Computed values

Mn<sub>2</sub>HfTeO<sub>8</sub> (space group Cmmm), spins ferromagnetic
functional: mBEEF
largest local spin magnetic moment μ<sub>spin</sub>: 3.111 Bohr magnetons

CaAuSb (space group P6<sub>3</sub>mc), +1.6% biaxial strain in the (10-10) plane
functional: r2SCAN-L
ΔE vs. the undeformed cell: 2.350 meV per atom
average in-plane stress (tensile positive): 1.127 GPa

K<sub>2</sub>AuCuSe<sub>2</sub> (space group C2/m), -1.5% biaxial strain in the (010) plane
functional: DFT-PBEsol
harmonic mean of the directional hole effective masses: 0.332 mₑ
ΔE vs. the undeformed cell: 2.732 meV per atom
average in-plane stress (tensile positive): -0.920 GPa

MgPbSSe (space group R3m), +1.2% uniaxial strain along [0001]
functional: DFT-PBEsol
remark: doubtful
ε<sub>s</sub>: 40

TeAsCl (space group P3m1)
functional: rev-vdW-DF2
ΔE<sub>f</sub>: -0.4 eV/atom

Zr<sub>5</sub>TaGe<sub>4</sub> (space group P4/m), -2% biaxial strain in the (001) plane
functional: DFT (r2SCAN)
remark: doubtful: the k-mesh, or the interpolation on it, may be too coarse
density of states within about 0.2 eV of the Fermi energy: 0.627 states/eV per atom

Ti<sub>3</sub>Co<sub>2</sub>Cu<sub>2</sub> (space group I4/mmm), at 6 GPa
functional: DFT-PBEsol
density of states within about 0.2 eV of the Fermi energy: 0.800 states/eV per atom
degree of spin polarisation around E<sub>F</sub>: -24.31 %
largest local spin magnetic moment μ<sub>spin</sub>: 0.317 Bohr magnetons

ScHfFeGe2 (space group C2/m)
functional: MACE-MPA-0 (machine-learned potential)
VRH shear modulus G: 59.94 GPa
Hill Young's modulus E<sub>H</sub>: 154.9 GPa
Poisson's ratio (Hill): 0.292
v<sub>L</sub> (polycrystal): 4.939 km/s
speed of sound (shear waves, polycrystal): 2.675 km/s
Debye temperature (elastic): 346.8 K

Ge2N2O (space group Imm2)
functional: DFT-PBEsol
longest O bond length in the first coordination shell: 1.767 Å

Y5Cu4Ga (space group P4/mmm), +1.2% uniaxial strain along [001]
functional: DFT (r2SCAN)
density of states within about 0.2 eV of the Fermi energy: 0.585 states/eV per atom
axial stress under uniaxial loading (tensile positive): 1.233 GPa

Hf<sub>6</sub>Zn<sub>4</sub>InPb (space group I4/mmm), +2% biaxial strain in the (001) plane
functional: DFT-PBEsol
remark: doubtful
ΔE vs. the undeformed cell: 5.668 meV per atom

InSeCl (space group P3m1)
functional: HSEsol
computed E<sub>g</sub> (direct): 2.501 eV